When the reaction O-H* + Hf(NO3)4 → O-Hf(NO3)3* + HNO3 at a full inhibitor layer of acetic acid (bound by AcOH + OH* → C2H3O2* + H2O; 3.4 per nm²) on amorphous SiO2 with 4.1 OH/nm² (slab cell with a surface area of 1.45 nm²) is calculated with r2SCAN+rVV10 (remark: one patch of a glass that a learned potential made; the slab has a lower form), the partial charge of the reacting H atom at the transition state from Bader analysis is 0.66 e and the partial charge of the reacting Hf atom at the transition state from Bader analysis is 2.73 e. When an O atom (of a hydroxyl; neighbours Zn at 2.06 Å (which has 4 O), In at 2.24 Å (6 O), In at 2.30 Å (6 O); H at 0.972 Å; 0.97 Å from the defect) at interstitial H (charge -1; as a hydroxyl; nearest metals Zn at 2.5 Å, In at 2.6 Å, In at 2.7 Å, In at 3.4 Å and In at 3.6 Å) in amorphous In-Ga-Zn oxide (In:Ga:Zn = 10:1:1) is calculated with HSE06 on r2SCAN geometries (remark: such values missed their lab check; a learned potential made the glass; it may ionize in a larger cell; metals trap two of the electrons, and in HSE06 such forms are almost never as stable as charge +1; includes a lasting rearrangement of the glass), the ¹⁷O QCC (C_Q) is -6.26 MHz and the electric-field-gradient (EFG) asymmetry η is 0.29. When perovskite BaTiO3 with 1 Y_Ti and 1 Nb_Ti substitutions in 8 formula units (energetically preferred among the configurations studied, no residual stress, space group No. 8 (Cm), a ≤ b ≤ c (pseudocubic), monodomain at 0 K with strain held fixed) is calculated with LDA (remark: the same calculation in r2SCAN+rVV10 missed its lab check; the cell is polar, so this may be a frozen ferroelectric's response), the smallest eigenvalue of the static dielectric tensor is 26.7, the intermediate principal component of the diagonalized static dielectric tensor is 56.6 and the maximum static dielectric eigenvalue ε_max is 82.0. We ran optB88-vdW//r2SCAN+rVV10 on the reaction Ru(tmm)(CO)3 → Ru(tmm)(CO)2* + CO* (Ru(tmm)(CO)3 = tricarbonyl(trimethylenemethane)ruthenium) at a full inhibitor layer of 3-hexyne (bound by hexyne → C6H9* + H*; 2.6 per nm²), less one molecule per cell, on clean (001) surface of C54-TiSi2 (slab cell with a surface area of 1.57 nm²) (remark: not checked against measurements; the slab has a lower form) and found that its ETS − E(separated reactants) is -1.23 eV and its change in transition-state energy due to the inhibitor (inhibited − uninhibited, most favorable site on each) is 0.96 eV. When SiH3(NiPr2) adsorbed on a bare MgO(100) slab (associative (non-dissociative) adsorption at 0.71 nm⁻²) is calculated with HSE06-D3//r2SCAN+rVV10 (remark: not checked against measurements), the Ead (negative values indicate attraction to the surface) is -1.50 eV. When the reaction Ni(iPr-amd)2(g) → Ni(s) + 2 CH3CH(CH3)NCHCH3(g) + 2 CH3CN(g) + C2H4(g) + H2(g) (iPr-amd: N,N'-diisopropylacetamidinate) is calculated with RPBE//rev-vdW-DF2 (remark: this method missed its lab check, putting depositions too far uphill), the E_elec(products) − E_elec(reactants) is 1.34 eV, the reaction free energy at 200 °C with each gas at 1 bar is -3.28 eV, the reaction free energy at 300 °C with each gas at 1 bar is -4.11 eV and the reaction free energy at 400 °C with each gas at 1 bar is -4.94 eV. We ran optB88-vdW on rev-vdW-DF2 geometries on an ordered monolayer of the sulfonic acid C6H6O3S (R-SO3H → RSO3* + ½ H2, R = phenyl) on bare W(110) surface (packing density 4.04 molecules/nm², 2 per supercell) (remark: not checked against measurements) and found that its ΔE_rxn per molecule (vs uncoated surface + gas, negative if favourable) is -2.99 eV. We ran transition-state theory on optB88-vdW//r2SCAN+rVV10 on bis(ethylcyclopentadienyl)ruthenium adsorbed on a full inhibitor layer of trichloro(propyl)silane (bound by Si(nPr)Cl3 → SiC3H7Cl* + 2 Cl*; 1.3 per nm²) on bare Ru(0001) (1.57 nm² cell, gas at 10 Pa) (remark: not checked against measurements; with estimated vibrations) and found that its log10 θeq of the intact molecule at 250 °C, neglecting reactions is 0.0. When the Zr adatom on Al/Zr-terminated L12 Al3Zr(100) (ideal cut, lowest-energy termination) is calculated with PBEsol + transition-state theory with an assumed prefactor (remark: the same calculation in r2SCAN missed its lab check on pure metals' adatoms; no saddle was resolved above the path's highest minimum; the saddle point is unconfirmed; uses lower magnetic states in which it wasn't relaxed), the decimal logarithm of the defect diffusivity in cm²/s at 300 °C is -9.4, the lg(δD) for surface mass transport, δD in cm³/s, T = 100 °C, stoichiometric crystal is -57.1, the lg(δD) for surface mass transport, δD in cm³/s, T = 300 °C, stoichiometric crystal is -40.5 and the lg(δD) for surface mass transport, δD in cm³/s, T = 400 °C, stoichiometric crystal is -35.9. We ran r2SCAN+rVV10 on initially bare Ir(111), after adsorbing 7.9 S per nm² (0.76 nm² cell) (remark: this method missed its lab check on level shifts) and found that its electron work function is 4.70 eV and its work function shift with respect to the unmodified surface is -0.95 eV. When YAuAl [Pnma] (r2SCAN structure, axes b < a < c) is calculated with PBEsol, the ρ₀λ product along a (constant mean free path approximation) is 26.1 ×10⁻¹⁶ Ω m², the ρ₀λ product along b (constant mean free path approximation) is 11.4 ×10⁻¹⁶ Ω m², the c-axis ρ₀λ figure of merit in the constant-mean-free-path approximation is 25.8 ×10⁻¹⁶ Ω m² and the ρ0λ from the directionally averaged conductivity in the constant-mean-free-path approximation is 18.2 ×10⁻¹⁶ Ω m². We ran PBEsol ΔSCF on r2SCAN+rVV10 geometries on a surface Ni atom (bonded to 4 Si, and to Al of the adsorbate; 0.1 Å below the adsorbate-free surface's top heavy atom) beside reacted AlMe2(OiPr) (split into C4H10AlO (on Ni and Si) and CH3 (on Si)) on clean (010) face of orthorhombic NiSi (Pnma, shortest axis b) (at a coverage of 0.44/nm²) (remark: its lab check passed, but had no case like this; the thin slab distorts; the surface is metastable, as it has a lower form; other products may be lower) and found that its Ni 2p3/2 BE shift from the substrate signal is -0.46 eV.